Simulation summary

tetragonal Pr2TeSe2 in I-42d, tetragonal by r2SCAN+rVV10 => calculated density 6.56 g/cm3
tetragonal V2O5 (vanadium oxide) in P4/nmm, tetragonal by r²SCAN => calculated density 3.37 g/cm3, E_coh per atom 5.81 eV per atom; vs experimental value: V2O5 (Pmmn): cohesive energy 5.68 eV per atom (atomization enthalpy at 298 K, from measured heats, thermochemical cycle); V2O5 (rhombic, Pmmn): density 3.357 g/cm³ (291 K)
Ti13Si3B20 in P-6m2 by r²SCAN => calculated density 4.40 g/cm3, decomposition energy ΔEd (compound minus competing phases) 41 meV atom⁻¹, E_coh per atom 6.54 eV per atom, total density of states (TDOS) at EF 0.16 per eV per atom
tetragonal Rb2MgAlGe2 (rubidium magnesium aluminum germanide) in P-4m2, tetragonal by r²SCAN => calculated density 3.51 g/cm3, decomposition energy ΔEd (compound minus competing phases) 42 meV atom⁻¹, E_coh per atom 2.64 eV per atom, total density of states (TDOS) at EF 0.46 per eV per atom
triclinic Ni5OF8 in P-1, triclinic by r2SCAN+U => calculated density 4.98 g/cm3
Mg3Au15Zn7In3 in R3 by r²SCAN => calculated density 13.26 g/cm3, decomposition energy ΔEd (compound minus competing phases) 65 meV atom⁻¹, E_coh per atom 2.90 eV per atom, total density of states (TDOS) at EF 0.23 per eV per atom
SrIr2BeB in C2/c by r²SCAN => calculated density 10.08 g/cm3, decomposition energy ΔEd (compound minus competing phases) 25 meV atom⁻¹, E_coh per atom 5.80 eV per atom, total density of states (TDOS) at EF 0.24 per eV per atom
orthorhombic intermetallic CsZr4Ga2Sn2 in Cmmm, orthorhombic by r²SCAN => calculated density 6.33 g/cm3, E_coh per atom 4.49 eV per atom, total density of states (TDOS) at EF 0.582 per eV per atom
ZnAl26As26Te in F-43m by r2SCANh => calculated density 3.80 g/cm3
tetragonal Cu2S (copper sulfide) in P43212, tetragonal by r²SCAN => calculated density 6.05 g/cm3, decomposition energy ΔEd (compound minus competing phases) 25 meV atom⁻¹, E_coh per atom 3.78 eV per atom; vs experimental value: density 5.93 g/cm³ (tetragonal, quenched high-pressure form, specific gravity); Cu2S (phase not stated): cohesive energy 3.55 eV per atom (heats of formation)
Mn3Ni5 in Cmmm by r²SCAN => calculated density 8.28 g/cm3, decomposition energy ΔEd (compound minus competing phases) 29 meV atom⁻¹, E_coh per atom 4.34 eV per atom, total density of states (TDOS) at EF 0.62 per eV per atom
tetragonal ordered In0.25Ga0.75 in I-42d, tetragonal by r2SCAN+rVV10 => calculated density 6.63 g/cm3, decomposition energy ΔEd (compound minus competing phases) 103 meV atom⁻¹, E_coh per atom 2.83 eV per atom, total density of states (TDOS) at EF 0.36 per eV per atom
rhombohedral BaSn2As2 (barium tin arsenide) in R-3m, rhombohedral by rev-vdW-DF2 => calculated density 5.85 g/cm3, decomposition energy ΔEd (compound minus competing phases) -47 meV atom⁻¹, total density of states (TDOS) at EF 0.02 per eV per atom
cubic Ca3Mo2Si3O12 in Ia-3d, cubic by r2SCAN+U => calculated density 4.22 g/cm3, decomposition energy ΔEd (compound minus competing phases) -39 meV atom⁻¹
triclinic AgP3O8 in P-1, triclinic by r2SCAN+rVV10 => calculated density 3.64 g/cm3, decomposition energy ΔEd (compound minus competing phases) 16 meV atom⁻¹, E_coh per atom 5.00 eV per atom
WTcIr2 in Cmcm by r²SCAN => calculated density 19.14 g/cm3, decomposition energy ΔEd (compound minus competing phases) -50 meV atom⁻¹, E_coh per atom 7.50 eV per atom, total density of states (TDOS) at EF 0.49 per eV per atom
triclinic Lu11AgTa4O28 (lutetium silver tantalum oxide) in P1, triclinic, non-spin-polarized by r2SCANh => calculated density 9.59 g/cm3
tetragonal NaGaTe2 (sodium gallium telluride) in I4/mcm, tetragonal by r²SCAN => calculated density 4.96 g/cm3, decomposition energy ΔEd (compound minus competing phases) 8 meV atom⁻¹, E_coh per atom 2.83 eV per atom
tetragonal Zr2GeAsSeS in P-4m2, tetragonal by LDA => calculated density 6.86 g/cm3, decomposition energy ΔEd (compound minus competing phases) 35 meV atom⁻¹, total density of states (TDOS) at EF 0.27 per eV per atom
monoclinic La2YTa3O12 (lanthanum yttrium tantalum oxide) in C2/c, monoclinic by r²SCAN => calculated density 7.63 g/cm3, E_coh per atom 7.41 eV per atom
Y2MoO6 in C2/c by r2SCAN+U => calculated density 5.36 g/cm3, decomposition energy ΔEd (compound minus competing phases) -47 meV atom⁻¹
hexagonal intermetallic AcCu in P63/mmc, hexagonal by r2SCAN+rVV10 => calculated density 8.06 g/cm3, E_coh per atom 4.09 eV per atom
Bi6Te2S in P-3m1 by r2SCAN+rVV10 => calculated density 8.52 g/cm3, decomposition energy ΔEd (compound minus competing phases) 7 meV atom⁻¹, E_coh per atom 2.78 eV per atom, total density of states (TDOS) at EF 0.04 per eV per atom
monoclinic Cd(NH3)2F2 in C2, monoclinic by r2SCAN+D4 => calculated density 3.44 g/cm3, decomposition energy ΔEd (compound minus competing phases) 8 meV atom⁻¹
triclinic Sr23CuW7ReO48 in P1, triclinic by r2SCANh => calculated density 6.12 g/cm3, decomposition energy ΔEd (compound minus competing phases) 16 meV atom⁻¹
orthorhombic KTi6Ru6Al2Bi2 in Pmm2, orthorhombic by r²SCAN => calculated density 7.48 g/cm3, decomposition energy ΔEd (compound minus competing phases) 57 meV atom⁻¹, E_coh per atom 5.29 eV per atom, total density of states (TDOS) at EF 0.40 per eV per atom
monoclinic RbSr3Nb8O16 (rubidium strontium niobium oxide) in P21/m, monoclinic by r²SCAN => calculated density 5.76 g/cm3, decomposition energy ΔEd (compound minus competing phases) 2 meV atom⁻¹, E_coh per atom 6.49 eV per atom, total density of states (TDOS) at EF 0.08 per eV per atom
monoclinic CuIn15Si7O36(SO4) in Pm, monoclinic by r2SCANh => calculated density 4.83 g/cm3
rhombohedral ThNH in R-3m, rhombohedral by r²SCAN => calculated density 8.97 g/cm3, decomposition energy ΔEd (compound minus competing phases) 20 meV atom⁻¹, E_coh per atom 5.80 eV per atom
tetragonal CsTa25Te6Se4 in P-4, tetragonal by r2SCAN+rVV10 => calculated density 11.11 g/cm3, E_coh per atom 6.85 eV per atom, total density of states (TDOS) at EF 0.666 per eV per atom
trigonal LiSbTeO6 in P-31c, trigonal by r²SCAN => calculated density 5.33 g/cm3, E_coh per atom 4.05 eV per atom
Mg8MoSn7Sb15I in P1 by r2SCAN+rVV10 => calculated density 4.64 g/cm3, decomposition energy ΔEd (compound minus competing phases) 147 meV atom⁻¹, E_coh per atom 2.87 eV per atom